DFT results

At the r2SCAN meta-GGA level, V_Si near the interface of HfO2 over SiO2 on Si(001) (4.4 Å into the Si from interface 1, the upper (001) face of Si against SiO2, at a site bonded to 4 Si) (remark: one site in one model; a metastable level in HSE06; a nearby site is lower; a lower state of another sort isn't counted; a broken-symmetry spin state; the same calculation in HSE06 missed its lab check) shows a (+1/0) charge transition level above the Si VBM of 0.14 eV.